Computed values

ordered Sn<sub>0.5</sub>Ge<sub>0.5</sub>S<sub>0.25</sub>Se<sub>0.75</sub> in Pm, superlattice with 2/2 periodicity by rev-vdW-DF2 -> volume 24.8 Å³ per atom
MnFeNi in I4mm by DFT (r2SCAN) -> net moment 2.15 μB per atom
ordered In<sub>0.5</sub>Al<sub>0.25</sub>Ga<sub>0.25</sub>Sb<sub>0.5</sub>As<sub>0.5</sub> in Pc, superlattice with 2/2 periodicity by PET-OMAD-S (machine-learned potential) -> bulk modulus 51 GPa
ordered Rb<sub>0.25</sub>Na<sub>0.25</sub>Li<sub>0.5</sub>Se in P-3m1, superlattice with 2/2 periodicity by DFT (PBEsol) -> volume 25.1 Å³ per atom
Sc2TaNbO8 in Pmma, 2 + 2 superlattice by DFT (PBE) -> mean electron mass 0.96 electron masses
ordered Cs<sub>0.5</sub>Na<sub>0.5</sub>Au in P4/mmm by DFT (PBEsol) -> density of states within about 0.4 eV of the Fermi level 0.091 states/eV per atom
Sr2SeSO6 in Pm, superlattice period 1 + 1 by DFT (r2SCAN) -> volume 14.7 Å³ per atom
ordered GaP<sub>0.5</sub>As<sub>0.5</sub> in Cm by GLLB-SC -> computed band gap 1.67 eV [experiment: GaP0.5As0.5 (alloy, F-43m): band gap 2.05 eV]
AgLi2Sb in Fm-3m by PET-MAD-S 1.6 (machine-learned potential) (remark: doubtful: the cell's symmetry or starting geometry may have kept it from a lower structure) -> energy of formation -0.44 eV per atom
NiPd in P4/nmm, superlattice with 2/2 periodicity by DFT (PBE) -> density 10.38 g/cm³, mean distance to the nearest neighbour 2.533 Å, lattice constant a 2.707 Å, lattice constant c 7.204 Å, mean distance from Pd to its 12 nearest neighbours 2.724 Å, mean distance from Ni to its 12 nearest neighbours 2.591 Å
Pt2SSeTe2 in P3m1 by PW91 -> density of states within about 0.4 eV of the Fermi level 0.315 states/eV per atom
CoNiTe4 in P-3m1, 1 + 1 superlattice by MACE-MPA-0 (machine-learned potential) -> elastic constant C44 12.24 GPa